According to ωB97M-V/C-PCM//B3LYP-D4 with no outer waters, Cu(C₂H₃O₂)₂(H₂O)₃(aq) + C₂H₃O₂⁻ = Cu(C₂H₃O₂)₃(H₂O)₂⁻ + H₂O (ligand, in any protonation state: acetate) (remark: the same calculation in ωB97M-V/SMD missed its lab check) has a log10 K_assoc at T = 25 °C of 6.6.
At the harmonic transition-state theory on RPBE//rev-vdW-DF2 level, the decomposition of chemisorbed or physisorbed SiF₂CH₃ to surface-bound SiFCH₃ and F on Si/Ti-terminated Ti₅Si₃(0001) (remark: the program warned about an electronic state) shows a lg(k_fwd/s⁻¹) at 200 °C of 1.2, a lg(k_fwd/s⁻¹) at 300 °C of 3.2, a lg(k_fwd/s⁻¹) at 400 °C of 4.6 and a common logarithm of the rate constant of the back reaction in s⁻¹ per site, at 300 °C and unit coverages of -0.3.
According to collision-limit rate theory on PW6B95-D3(BJ)//ωB97X-D3(BJ), the ligand-exchange pathway from HfH₃Cl + SiH₄ to HfH₄ + SiH₃Cl in the gas phase (remark: not checked against measurements; no saddle was found, and the real rate may be far lower) has a common logarithm of an upper bound on the second-order rate coefficient in cm³ molecule⁻¹ s⁻¹ at 100 °C in the infinite-pressure limit of -29.1, a common logarithm of an upper bound on the second-order rate coefficient in cm³ molecule⁻¹ s⁻¹ at 200 °C in the infinite-pressure limit of -24.9, a common logarithm of an upper bound on the second-order rate coefficient in cm³ molecule⁻¹ s⁻¹ at 300 °C in the infinite-pressure limit of -22.2 and a common logarithm of an upper bound on the second-order rate coefficient in cm³ molecule⁻¹ s⁻¹ at 400 °C in the infinite-pressure limit of -20.3.
At the r2SCAN+rVV10 level, the reaction Si2H6(g) → SiH3* + SiH3* (dissociative adsorption; SiH3 goes to the N atom and SiH3 to the In atom) at two bonded surface atoms (bare In and bare N) on adsorbate-free InN(101̄0) (surface cell area 1.61 nm²) shows a ZPE contribution to the overall reaction energy, from the separated reactants to the product of 0.05 eV.
At the r²SCAN level, boron at the magnesium position in magnesium oxide (total magnetization (μB): 1 for q = 0, 0 for q = -1) (remark: one vibration describes it poorly; from an extrapolated curve; such values missed their lab check) shows a Huang-Rhys parameter for charge state -1, from the relaxed geometry of charge state 0 of 29.
According to r²SCAN, nitrogen at the tellurium position in zinc telluride (charge -1, Td symmetry, local vibrational mode: the highest of 2, 3-fold degenerate) has a harmonic frequency of 509 cm⁻¹, a vibrational wavenumber in the harmonic approximation using a cell with 64 sites and a single k point of 511 cm⁻¹ and a harmonic LVM frequency (defect nitrogen as ¹⁵N instead of ¹⁴N) of 493 cm⁻¹.
According to PBEsol on r2SCAN geometries, dissolved Co in IrO2 (space group P42/mnm) (rich limits set by the pure elements or spontaneous vacancies, ignoring other compounds) (remark: not checked against measurements) has an equilibrium interstitial diffusion activation energy Q in the Ir-rich limit, measured from its lowest-energy site of 3.55 eV and an equilibrium interstitial diffusion activation energy Q in the O-rich limit, measured from its lowest-energy site of 6.20 eV.
According to LAK on r2SCAN geometries, an O atom (bonded to 3 Ga; 2.48 Å from the defect) at an O vacancy holding one H (charge -1; as H on metal; the missing O was bonded to 1 In and 2 Ga; nearest metals Ga at 1.3 Å, Ga at 1.8 Å, In at 2.4 Å, Ga at 3.1 Å and Ga at 3.6 Å) in amorphous InGaO_x (In/Ga = 1/5) (remark: such values missed their lab check; a learned potential made the glass; the structure isn't a minimum in HSE06; it may ionize in a larger cell; metals trap two of the electrons, and in HSE06 such forms are almost never as stable as charge +1) has an electric quadrupole coupling constant C_Q of the O-17 nucleus of 5.11 MHz.
According to HSE, interstitial H near the interface of ZrO2/SiO2 on Si(001) (2.7 Å into the amorphous SiO2 from interface 3, the second interface of SiO2 with ZrO2, bonded to 1 O at charge +1, bonded to 1 Si at charge -1) (remark: one site in one model; shallow levels aren't counted) has a charge state of lowest formation energy with EF at the silicon valence band edge of 1 e and a most stable charge state for a Fermi level at the Si conduction-band edge of -1 e.
According to GGA-PBEsol, a single Fe adatom at an A step (with a square microfacet) of Rh(111) (remark: the same calculation in r2SCAN+rVV10 missed its lab check on metal adatoms) has a ΔE_ads at the bottom of the step, from the free atom (negative for exothermic adsorption) of -5.730 eV.
According to GGA-PBEsol, site-exchange disorder in triniobium aluminide (space group Pm3̄n) (LRO parameter 0.00, ordered = 1, random = 0) has a density of states at the Fermi level of 0.89 states/(eV atom) and an excess energy per atom over the defect-free crystal of 0.136 eV/atom.
At the r²SCAN level, an O atom (bonded to 2 Ga and 1 Zn; 3.25 Å from the defect) at an O vacancy holding one H (charge -1; as H on metal; the missing O was bonded to 1 In, 1 Ga and 1 Zn; nearest metals In at 1.6 Å, Zn at 1.9 Å, Ga at 2.1 Å, Ga at 3.1 Å and Ga at 3.3 Å) in amorphous In-Ga-Zn oxide (In:Ga:Zn = 1:2:1) (remark: such values missed their lab check; a learned potential made the glass; it may ionize in a larger cell; metals trap two of the electrons, and in HSE06 such forms are almost never as stable as charge +1; includes a lasting rearrangement of the glass) shows an electric quadrupole coupling constant C_Q of the O-17 nucleus of 5.31 MHz and a η (EFG) of 0.04.